DFT results

[HSE06] ZnCdMg₂O₄ [Pmm2, #25], neutral point defect V_O (site 1 of 4), 32-atom supercell: computed maximum gap around the Fermi energy = 2.535 eV, computed HOMO-LUMO energy gap ΔE_HL = 2.535 eV
[PBEsol] WTe2, sheet: computed maximum gap around the Fermi energy = 1.223 eV, computed HOMO-LUMO energy gap ΔE_HL = 1.223 eV
[HSE06@PBE] GeSi₂N₄ [P2₁/m, #11], point defect C_N (site 1 of 4), 1 out of 16: computed maximum gap around the Fermi energy = 1.910 eV, computed HOMO-LUMO energy gap ΔE_HL = 1.755 eV, net spin magnetic moment per cell = 1 μ_B, highest spin magnetic moment among all atomic sites = 0.231 μ_B
[HSE06@PBE] quartz (silicon(IV) oxide) [P3₂21, #154], neutral point defect V_O, 27-atom supercell: computed maximum gap around the Fermi energy = 6.847 eV, computed HOMO-LUMO energy gap ΔE_HL = 6.847 eV [measured: undoped SiO2 (quartz, P3121): band gap = 9.0 eV (approximate)]
[HSE06@PBE] aluminium orthophosphate [I4̄, #82], -1% biaxial strain in the (001) plane: computed maximum gap around the Fermi energy = 7.633 eV, computed HOMO-LUMO energy gap ΔE_HL = 7.633 eV [measured: unstrained AlPO4 (phase not stated): optical gap = 8.1 eV]
[AM05] alpha-dialuminum trisulfide [P6₁, #169]: computed maximum gap around the Fermi energy = 3.017 eV, computed HOMO-LUMO energy gap ΔE_HL = 3.017 eV [measured: band gap = 4.1 eV (α, 300 K)]
[r²SCAN] tin(II) oxide, neutral point defect V_Sn in a sheet, 36-atom supercell: computed maximum gap around the Fermi energy = 3.265 eV, computed HOMO-LUMO energy gap ΔE_HL = 0.000 eV
[r²SCAN] In₃SrLiP₄ [P4̄3m, #215], point defect Cd_In, 16.7% Cd substitution: computed maximum gap around the Fermi energy = 0.675 eV, computed HOMO-LUMO energy gap ΔE_HL = 0.000 eV
[HSE06@PBE] θ-Al2O3 [C2/m]: computed maximum gap around the Fermi energy = 6.493 eV, computed HOMO-LUMO energy gap ΔE_HL = 6.493 eV [measured: band gap = 7.4 eV (θ)]
[PBE] Li₆O₂ClBr [P4/mmm, #123], neutral point defect V_O, 30-atom supercell: computed maximum gap around the Fermi energy = 2.680 eV, computed HOMO-LUMO energy gap ΔE_HL = 1.567 eV
[optB88-vdW] WMoO6 [P4mm], neutral O vacancy (next to 1 Mo), 32-atom cell: computed maximum gap around the Fermi energy = 0.278 eV, computed HOMO-LUMO energy gap ΔE_HL = 0.000 eV
[LAK] Al₂InSb₃ [P3m1, #156], neutral point defect In_Sb (next to 3 Al and 1 In), 24-atom supercell (remark: doubtful): computed maximum gap around the Fermi energy = 0.923 eV
[PBE+D3] β-trisilicon tetranitride [P6₃/m, #176]: computed maximum gap around the Fermi energy = 4.259 eV, computed HOMO-LUMO energy gap ΔE_HL = 4.259 eV [measured: Si3N4 (amorphous): band gap = 5.0 eV (298 K)]
[HSE06@PBE] strontium nitride chloride [R3̄m, #166], point defect C_N, 1 out of 7 (remark: doubtful): computed maximum gap around the Fermi energy = 1.384 eV
[PBE] elpasolite Rb2KGaF6 [Fm-3m], Tl substituting for K, 1 in 4: computed maximum gap around the Fermi energy = 4.718 eV, computed HOMO-LUMO energy gap ΔE_HL = 4.718 eV
[HSE06] zinc aluminate [I4₁/amd, #141]: computed maximum gap around the Fermi energy = 5.679 eV, computed HOMO-LUMO energy gap ΔE_HL = 5.679 eV